Calculations on orthorhombic ZrSi (space group Cmcm, #63) (0.2 at.% Zr-rich) with RPBE + dilute-defect thermodynamics (remark: the same calculation in r2SCAN missed its lab check on diffusion in compounds) yield an effective activation energy of Si vacancy diffusion along the c axis at 300 °C (formation + migration) of 1.01 eV, a total effective activation energy Qc for diffusion parallel to the c axis by the Zr antisite/vacancy defect pair at 300 °C, sum of formation and migration terms of 2.41 eV, a Q_eff for c-axis diffusion via divacancies at 300 °C, E_f + Em of 5.54 eV and a c-axis effective activation energy for diffusion mediated by Si interstitials at 300 °C, E_f + Em of 7.99 eV.
Calculations on orthorhombic YSi (space group Cmcm, #63) (0.2 at.% Y-rich) with r2SCAN + dilute-defect thermodynamics (remark: this method missed its lab check on diffusion in compounds; a lower path may exist) yield an effective activation energy for Si vacancy-mediated diffusion along the a axis at 300 °C (formation + migration) of 4.52 eV, an effective activation energy for diffusion along a via the Si antisite-vacancy pair at 300 °C (formation + migration) of 11.37 eV, an effective Ea of diffusion by the divacancy mechanism at 300 °C, a direction, sum of formation and migration energies of 5.47 eV and an effective activation energy for Si interstitial-mediated diffusion along the a axis at 300 °C (formation + migration) of 6.16 eV.
With r2SCAN + dilute-defect thermodynamics, we obtain for orthorhombic TiSi₂ (space group Cmcm, #63) (0.2 at.% Si-rich) (remark: this method missed its lab check on diffusion in compounds) an effective activation energy of Si vacancy diffusion along the c axis at 300 °C (formation + migration) of 1.63 eV and a c-axis effective activation energy for diffusion mediated by Si interstitials at 300 °C, E_f + Em of 4.83 eV.
With r2SCAN + dilute-defect thermodynamics, we obtain for Ni2Si (space group Pnma) (0.2 at.% excess Ni) (remark: this method missed its lab check on diffusion in compounds; a lower path may exist) an effective activation energy of Si vacancy diffusion along the c axis at 300 °C (formation + migration) of 2.84 eV, a total effective activation energy Qc for diffusion parallel to the c axis by the Ni antisite/vacancy defect pair at 300 °C, sum of formation and migration terms of 2.82 eV and a Q_eff for c-axis diffusion via divacancies at 300 °C, E_f + Em of 2.54 eV.
With r2SCAN + dilute-defect thermodynamics, we obtain for orthorhombic RhSi (space group Pnma, #62) (0.2 at.% Si-rich) (remark: this method missed its lab check on diffusion in compounds) an Ea,eff(V_Si, ∥b, 300 °C), formation + migration of 4.54 eV, an effective Arrhenius activation energy at 300 °C for interstitial diffusion of Rh along [010], defect formation included of 5.70 eV and an effective Arrhenius activation energy at 300 °C for interstitial diffusion of Si along [010], defect formation included of 1.92 eV.
With PBEsol + dilute-defect thermodynamics, we obtain for hexagonal Pd₂Si (space group P-62m, #189) (0.2 at.% Pd-rich) (remark: the same calculation in r2SCAN missed its lab check on diffusion in compounds; a lower path may exist; the crystal distorts easily, so it may depend on the cell) a Q_eff(V_Si, ⟂ c, 300 °C) = E_f + Em of 2.70 eV, an apparent basal-plane diffusion activation energy at 300 °C, Si antisite–vacancy complex mechanism, formation plus migration of 6.34 eV and an in-plane (basal) effective diffusion activation energy for interstitial Si at 300 °C, sum of formation and migration energies of 5.24 eV.
With PBEsol + dilute-defect thermodynamics, we obtain for tetragonal W₅Si₃ (space group I4/mcm, #140) (0.2 at.% Si-rich) (remark: the same calculation in r2SCAN missed its lab check on diffusion in compounds) an effective activation energy of Si vacancy diffusion along the c axis at 300 °C (formation + migration) of 2.98 eV, an effective activation energy of W vacancy diffusion along the c axis at 300 °C (formation + migration) of 2.81 eV and a c-axis effective activation energy for diffusion mediated by Si interstitials at 300 °C, E_f + Em of 4.34 eV.
With PBEsol + dilute-defect thermodynamics, we obtain for orthorhombic HfSi₂ (space group Cmcm, #63) (0.2 at.% Hf-rich) (remark: the same calculation in r2SCAN missed its lab check on diffusion in compounds) an effective activation energy of Si vacancy diffusion along the c axis at 300 °C (formation + migration) of 0.35 eV, a total effective activation energy Qc for diffusion parallel to the c axis by the Hf antisite/vacancy defect pair at 300 °C, sum of formation and migration terms of 1.88 eV and a c-axis effective activation energy for diffusion mediated by Si interstitials at 300 °C, E_f + Em of 5.18 eV.
Calculations on tetragonal Ta₂Si (space group I4/mcm, #140) (0.2 at.% Si-rich) with PBEsol + dilute-defect thermodynamics (remark: the same calculation in r2SCAN missed its lab check on diffusion in compounds) yield an effective activation energy of Si vacancy diffusion along the c axis at 300 °C (formation + migration) of 5.57 eV, an effective activation energy of Ta vacancy diffusion along the c axis at 300 °C (formation + migration) of 4.95 eV, a total effective activation energy Qc for diffusion parallel to the c axis by the Ta antisite/vacancy defect pair at 300 °C, sum of formation and migration terms of 11.42 eV, a Q_eff for c-axis diffusion via divacancies at 300 °C, E_f + Em of 6.70 eV, a c-axis effective activation energy for diffusion mediated by Si interstitials at 300 °C, E_f + Em of 4.46 eV and a c-axis effective activation energy for diffusion mediated by Ta interstitials at 300 °C, E_f + Em of 9.25 eV.